| crystal | theory | remark | result |
|---|---|---|---|
| PbSnO$_{3}$/KTaO$_{3}$ heterojunction grown on KTaO$_{3}$(001) | a dielectric-dependent hybrid with spin–orbit coupling | this method failed a lab check: barrier for electrons | conduction band offset (KTaO$_{3}$ relative to PbSnO$_{3}$) 0.023 eV |
| Al$_{x}$Ga$_{1-x}$N (x = 0.25)/In$_{x}$Al$_{1-x}$N (x = 0.375) heterojunction grown on ZnO(0001) | HSE06 with spin–orbit coupling | - | conduction band offset (In$_{0.375}$Al$_{0.625}$N relative to Al$_{0.25}$Ga$_{0.75}$N) -0.569 eV; calculated band gap of Al$_{0.25}$Ga$_{0.75}$N 3.445 eV |
| Si$_{1-x}$Ge$_{x}$ (x = 0.125)/Ge heterojunction grown on Ge(001) | HSE06 with spin–orbit coupling | - | conduction band offset (Ge relative to Si$_{0.875}$Ge$_{0.125}$) 0.673 eV; valence band offset (Si$_{0.875}$Ge$_{0.125}$ relative to Ge) -0.451 eV; calculated band gap of Si$_{0.875}$Ge$_{0.125}$ 0.494 eV; calculated band gap of Ge 0.716 eV |
| In$_{0.125}$Al$_{0.125}$Ga$_{0.75}$Sb/AlSb heterojunction grown on GaSb(001) | HSE06 with spin–orbit coupling | - | conduction band offset (AlSb relative to In$_{0.125}$Al$_{0.125}$Ga$_{0.75}$Sb) 0.390 eV; valence band offset (In$_{0.125}$Al$_{0.125}$Ga$_{0.75}$Sb relative to AlSb) 0.432 eV; calculated band gap of In$_{0.125}$Al$_{0.125}$Ga$_{0.75}$Sb 0.634 eV; calculated band gap of AlSb 1.456 eV |
| In$_{x}$Al$_{1-x}$As (x = 0.625)/In$_{0.75}$Ga$_{0.25}$As$_{0.8125}$P$_{0.1875}$ heterojunction grown on InP(001) | HSE06 with spin–orbit coupling | - | conduction band offset (In$_{0.75}$Ga$_{0.25}$As$_{0.8125}$P$_{0.1875}$ relative to In$_{0.625}$Al$_{0.375}$As) -0.384 eV; valence band offset (In$_{0.625}$Al$_{0.375}$As relative to In$_{0.75}$Ga$_{0.25}$As$_{0.8125}$P$_{0.1875}$) -0.135 eV; calculated band gap of In$_{0.625}$Al$_{0.375}$As 1.149 eV; calculated band gap of In$_{0.75}$Ga$_{0.25}$As$_{0.8125}$P$_{0.1875}$ 0.630 eV |
| Al$_{x}$Ga$_{1-x}$N (x = 0.5625)/In$_{x}$Al$_{1-x}$N (x = 0.1875) heterojunction grown on GaN(0001) | HSE06 with spin–orbit coupling | - | conduction band offset (In$_{0.1875}$Al$_{0.8125}$N relative to Al$_{0.5625}$Ga$_{0.4375}$N) -0.375 eV; calculated band gap of Al$_{0.5625}$Ga$_{0.4375}$N 4.217 eV |
| InP/In$_{0.25}$Al$_{0.6875}$Ga$_{0.0625}$As heterojunction grown on InP(001) | HSE06 with spin–orbit coupling | - | conduction band offset (In$_{0.25}$Al$_{0.6875}$Ga$_{0.0625}$As relative to InP) 0.480 eV; valence band offset (InP relative to In$_{0.25}$Al$_{0.6875}$Ga$_{0.0625}$As) -0.165 eV; calculated band gap of InP 1.384 eV; calculated band gap of In$_{0.25}$Al$_{0.6875}$Ga$_{0.0625}$As 1.699 eV |
| Cd0.9375Mg0.0625Se0.4375Te0.5625/Cd0.25Mg0.75S0.1875Te0.8125 on Zn0.625Cd0.375Te(001) | HSE06 with spin–orbit coupling | - | conduction band offset (Cd$_{0.25}$Mg$_{0.75}$S$_{0.1875}$Te$_{0.8125}$ relative to Cd$_{0.9375}$Mg$_{0.0625}$Se$_{0.4375}$Te$_{0.5625}$) 0.765 eV; valence band offset (Cd$_{0.9375}$Mg$_{0.0625}$Se$_{0.4375}$Te$_{0.5625}$ relative to Cd$_{0.25}$Mg$_{0.75}$S$_{0.1875}$Te$_{0.8125}$) 0.337 eV; calculated band gap of Cd$_{0.9375}$Mg$_{0.0625}$Se$_{0.4375}$Te$_{0.5625}$ 1.233 eV; calculated band gap of Cd$_{0.25}$Mg$_{0.75}$S$_{0.1875}$Te$_{0.8125}$ 2.335 eV |
| InAs0.875Sb0.125/In0.625Al0.375As on InAs0.625P0.375(001) | HSE06 with spin–orbit coupling | - | conduction band offset (In$_{0.625}$Al$_{0.375}$As relative to InAs$_{0.875}$Sb$_{0.125}$) 0.485 eV; valence band offset (InAs$_{0.875}$Sb$_{0.125}$ relative to In$_{0.625}$Al$_{0.375}$As) 0.368 eV; calculated band gap of InAs$_{0.875}$Sb$_{0.125}$ 0.138 eV; calculated band gap of In$_{0.625}$Al$_{0.375}$As 0.990 eV |
| La$_{x}$Y$_{1-x}$ScO$_{3}$ (x = 0.5)/PbSn$_{x}$Ti$_{1-x}$O$_{3}$ (x = 0.5) heterojunction grown on PbSn$_{0.5}$Ti$_{0.5}$O$_{3}$(001) | a dielectric-dependent hybrid with spin–orbit coupling | this method failed a lab check: barrier for electrons | conduction band offset (PbSn$_{0.5}$Ti$_{0.5}$O$_{3}$ relative to La$_{0.5}$Y$_{0.5}$ScO$_{3}$) -2.186 eV |
| In$_{0.625}$Al$_{0.0625}$Ga$_{0.3125}$P/InP heterojunction grown on InP(001) | HSE06 with spin–orbit coupling | - | conduction band offset (InP relative to In$_{0.625}$Al$_{0.0625}$Ga$_{0.3125}$P) -0.167 eV; valence band offset (In$_{0.625}$Al$_{0.0625}$Ga$_{0.3125}$P relative to InP) 0.114 eV; calculated band gap of In$_{0.625}$Al$_{0.0625}$Ga$_{0.3125}$P 1.438 eV; calculated band gap of InP 1.384 eV |
| In$_{x}$Al$_{1-x}$As (x = 0.375)/GaAs heterojunction grown on GaAs(110) | HSE06 with spin–orbit coupling | - | conduction band offset (GaAs relative to In$_{0.375}$Al$_{0.625}$As) -0.051 eV; valence band offset (In$_{0.375}$Al$_{0.625}$As relative to GaAs) -0.134 eV; calculated band gap of In$_{0.375}$Al$_{0.625}$As 1.489 eV; calculated band gap of GaAs 1.304 eV |
| Zn0.125Cd0.875Te/Cd0.4375Mg0.5625Te on CdTe(001) | HSE06 with spin–orbit coupling | - | conduction band offset (Cd$_{0.4375}$Mg$_{0.5625}$Te relative to Zn$_{0.125}$Cd$_{0.875}$Te) 0.473 eV; valence band offset (Zn$_{0.125}$Cd$_{0.875}$Te relative to Cd$_{0.4375}$Mg$_{0.5625}$Te) 0.395 eV; calculated band gap of Zn$_{0.125}$Cd$_{0.875}$Te 1.270 eV; calculated band gap of Cd$_{0.4375}$Mg$_{0.5625}$Te 2.139 eV |
| In$_{x}$Ga$_{1-x}$Sb (x = 0.3125)/AlAs$_{1-x}$Sb$_{x}$ (x = 0.875) heterojunction grown on AlSb(001) | HSE06 with spin–orbit coupling | - | conduction band offset (AlAs$_{0.125}$Sb$_{0.875}$ relative to In$_{0.3125}$Ga$_{0.6875}$Sb) 0.559 eV; valence band offset (In$_{0.3125}$Ga$_{0.6875}$Sb relative to AlAs$_{0.125}$Sb$_{0.875}$) 0.536 eV; calculated band gap of In$_{0.3125}$Ga$_{0.6875}$Sb 0.323 eV; calculated band gap of AlAs$_{0.125}$Sb$_{0.875}$ 1.419 eV |
| β-Al$_{x}$In$_{1-x}$GaO$_{3}$ (x = 0.75)/β-(In$_{x}$Ga$_{1-x}$)$_{2}$O$_{3}$ (x = 0.125) heterojunction grown on β-Al$_{0.75}$In$_{0.25}$GaO$_{3}$(010) | a dielectric-dependent hybrid with spin–orbit coupling | - | conduction band offset (β-In$_{0.25}$Ga$_{1.75}$O$_{3}$ relative to β-Al$_{0.75}$In$_{0.25}$GaO$_{3}$) -0.737 eV; calculated band gap of β-Al$_{0.75}$In$_{0.25}$GaO$_{3}$ 5.548 eV; calculated band gap of β-In$_{0.25}$Ga$_{1.75}$O$_{3}$ 4.841 eV |
| AlAs/Al$_{x}$Ga$_{1-x}$As (x = 0.625) heterojunction grown on GaAs(001) | HSE06 with spin–orbit coupling | - | conduction band offset (Al$_{0.625}$Ga$_{0.375}$As relative to AlAs) 0.208 eV; valence band offset (AlAs relative to Al$_{0.625}$Ga$_{0.375}$As) -0.225 eV; calculated band gap of AlAs 1.971 eV; calculated band gap of Al$_{0.625}$Ga$_{0.375}$As 1.955 eV |
| AlAs$_{1-x}$P$_{x}$ (x = 0.125)/Ge heterojunction grown on GaAs(110) | HSE06 with spin–orbit coupling | this method failed a lab check: barrier for electrons | conduction band offset (Ge relative to AlAs$_{0.875}$P$_{0.125}$) 0.034 eV |
| In0.125Al0.875As/Ge on Ge(110) | HSE06 with spin–orbit coupling | this method failed a lab check: barrier for electrons | conduction band offset (Ge relative to In$_{0.125}$Al$_{0.875}$As) -0.036 eV |
| AlSb/In$_{0.0625}$Ga$_{0.9375}$As$_{0.3125}$Sb$_{0.6875}$ heterojunction grown on InAs(001) | HSE06 with spin–orbit coupling | - | conduction band offset (In$_{0.0625}$Ga$_{0.9375}$As$_{0.3125}$Sb$_{0.6875}$ relative to AlSb) -0.709 eV; valence band offset (AlSb relative to In$_{0.0625}$Ga$_{0.9375}$As$_{0.3125}$Sb$_{0.6875}$) -0.370 eV; calculated band gap of AlSb 1.419 eV; calculated band gap of In$_{0.0625}$Ga$_{0.9375}$As$_{0.3125}$Sb$_{0.6875}$ 0.341 eV |
| Al0.3125Ga0.6875As0.75P0.25/GaAs on GaAs(001) | HSE06 with spin–orbit coupling | - | conduction band offset (GaAs relative to Al$_{0.3125}$Ga$_{0.6875}$As$_{0.75}$P$_{0.25}$) -0.323 eV; valence band offset (Al$_{0.3125}$Ga$_{0.6875}$As$_{0.75}$P$_{0.25}$ relative to GaAs) -0.253 eV; calculated band gap of Al$_{0.3125}$Ga$_{0.6875}$As$_{0.75}$P$_{0.25}$ 1.880 eV; calculated band gap of GaAs 1.304 eV |
| β-Al$_{1.5}$In$_{0.25}$Ga$_{0.25}$O$_{3}$/β-(Al$_{x}$Ga$_{1-x}$)$_{2}$O$_{3}$ (x = 0.375) heterojunction grown on β-Al$_{0.75}$Ga$_{1.25}$O$_{3}$(001) | a dielectric-dependent hybrid with spin–orbit coupling | - | conduction band offset (β-Al$_{0.75}$Ga$_{1.25}$O$_{3}$ relative to β-Al$_{1.5}$In$_{0.25}$Ga$_{0.25}$O$_{3}$) -0.221 eV; calculated band gap of β-Al$_{1.5}$In$_{0.25}$Ga$_{0.25}$O$_{3}$ 6.343 eV; calculated band gap of β-Al$_{0.75}$Ga$_{1.25}$O$_{3}$ 5.937 eV |
| SrTi$_{x}$Ge$_{1-x}$O$_{3}$ (x = 0.25)/La$_{x}$Y$_{1-x}$ScO$_{3}$ (x = 0.5) heterojunction grown on SrTiO$_{3}$(001) | a dielectric-dependent hybrid with spin–orbit coupling | this method failed a lab check: barrier for electrons | conduction band offset (La$_{0.5}$Y$_{0.5}$ScO$_{3}$ relative to SrTi$_{0.25}$Ge$_{0.75}$O$_{3}$) 2.231 eV |
| GaAs/In$_{0.375}$Al$_{0.1875}$Ga$_{0.4375}$As$_{0.125}$P$_{0.8125}$Sb$_{0.0625}$ heterojunction grown on GaAs(001) | HSE06 with spin–orbit coupling | - | conduction band offset (In$_{0.375}$Al$_{0.1875}$Ga$_{0.4375}$As$_{0.125}$P$_{0.8125}$Sb$_{0.0625}$ relative to GaAs) 0.273 eV; valence band offset (GaAs relative to In$_{0.375}$Al$_{0.1875}$Ga$_{0.4375}$As$_{0.125}$P$_{0.8125}$Sb$_{0.0625}$) 0.308 eV; calculated band gap of GaAs 1.304 eV; calculated band gap of In$_{0.375}$Al$_{0.1875}$Ga$_{0.4375}$As$_{0.125}$P$_{0.8125}$Sb$_{0.0625}$ 1.885 eV |
| Ba$_{x}$Sr$_{1-x}$ZrO$_{3}$ (x = 0.5)/Ba$_{x}$Sr$_{1-x}$HfO$_{3}$ (x = 0.5) heterojunction grown on Ba$_{0.5}$Sr$_{0.5}$ZrO$_{3}$(001) | a dielectric-dependent hybrid with spin–orbit coupling | this method failed a lab check: barrier for electrons | conduction band offset (Ba$_{0.5}$Sr$_{0.5}$HfO$_{3}$ relative to Ba$_{0.5}$Sr$_{0.5}$ZrO$_{3}$) 0.458 eV |
| β-AlGaO$_{3}$/β-(Al$_{x}$Ga$_{1-x}$)$_{2}$O$_{3}$ (x = 0.625) heterojunction grown on β-AlGaO$_{3}$(−201) | a dielectric-dependent hybrid with spin–orbit coupling | - | conduction band offset (β-Al$_{1.25}$Ga$_{0.75}$O$_{3}$ relative to β-AlGaO$_{3}$) 0.213 eV; calculated band gap of β-AlGaO$_{3}$ 6.335 eV; calculated band gap of β-Al$_{1.25}$Ga$_{0.75}$O$_{3}$ 6.646 eV |
| β-Al$_{x}$In$_{1-x}$GaO$_{3}$ (x = 0.5)/β-Al$_{0.5}$In$_{0.25}$Ga$_{1.25}$O$_{3}$ heterojunction grown on β-Ga$_{2}$O$_{3}$(010) | a dielectric-dependent hybrid with spin–orbit coupling | - | conduction band offset (β-Al$_{0.5}$In$_{0.25}$Ga$_{1.25}$O$_{3}$ relative to β-Al$_{0.5}$In$_{0.5}$GaO$_{3}$) 0.346 eV; calculated band gap of β-Al$_{0.5}$In$_{0.5}$GaO$_{3}$ 4.691 eV; calculated band gap of β-Al$_{0.5}$In$_{0.25}$Ga$_{1.25}$O$_{3}$ 5.172 eV |
| In$_{x}$Ga$_{1-x}$As (x = 0.625)/GaAs$_{1-x}$Sb$_{x}$ (x = 0.3125) heterojunction grown on InP(001) | HSE06 with spin–orbit coupling | - | conduction band offset (GaAs$_{0.6875}$Sb$_{0.3125}$ relative to In$_{0.625}$Ga$_{0.375}$As) 0.378 eV; valence band offset (In$_{0.625}$Ga$_{0.375}$As relative to GaAs$_{0.6875}$Sb$_{0.3125}$) -0.286 eV; calculated band gap of In$_{0.625}$Ga$_{0.375}$As 0.536 eV; calculated band gap of GaAs$_{0.6875}$Sb$_{0.3125}$ 0.628 eV |
| SrHfO$_{3}$/Ba$_{x}$Ca$_{1-x}$SnO$_{3}$ (x = 0.5) heterojunction grown on Ba$_{0.5}$Ca$_{0.5}$SnO$_{3}$(001) | a dielectric-dependent hybrid with spin–orbit coupling | this method failed a lab check: barrier for electrons | conduction band offset (Ba$_{0.5}$Ca$_{0.5}$SnO$_{3}$ relative to SrHfO$_{3}$) -2.626 eV |
| ZnS0.625Se0.375/MgS on ZnS0.375Se0.625(001) | HSE06 with spin–orbit coupling | - | conduction band offset (MgS relative to ZnS$_{0.625}$Se$_{0.375}$) 0.418 eV; valence band offset (ZnS$_{0.625}$Se$_{0.375}$ relative to MgS) 1.345 eV; calculated band gap of ZnS$_{0.625}$Se$_{0.375}$ 2.791 eV; calculated band gap of MgS 4.555 eV |
| Ca$_{0.5}$Pb$_{0.5}$Zr$_{0.25}$Ge$_{0.75}$O$_{3}$/AgNbO$_{3}$ heterojunction grown on Ca$_{0.5}$Pb$_{0.5}$Zr$_{0.25}$Ge$_{0.75}$O$_{3}$(001) | a dielectric-dependent hybrid with spin–orbit coupling | this method failed a lab check: barrier for electrons | conduction band offset (AgNbO$_{3}$ relative to Ca$_{0.5}$Pb$_{0.5}$Zr$_{0.25}$Ge$_{0.75}$O$_{3}$) -1.670 eV |
| AlAs/GaAs$_{1-x}$P$_{x}$ (x = 0.3125) heterojunction grown on AlAs(001) | HSE06 with spin–orbit coupling | - | conduction band offset (GaAs$_{0.6875}$P$_{0.3125}$ relative to AlAs) 0.044 eV; valence band offset (AlAs relative to GaAs$_{0.6875}$P$_{0.3125}$) -0.525 eV; calculated band gap of AlAs 1.992 eV; calculated band gap of GaAs$_{0.6875}$P$_{0.3125}$ 1.512 eV |
| Ge/Al$_{x}$Ga$_{1-x}$As (x = 0.625) heterojunction grown on Ge(110) | HSE06 with spin–orbit coupling | this method failed a lab check: barrier for electrons | conduction band offset (Al$_{0.625}$Ga$_{0.375}$As relative to Ge) 0.238 eV |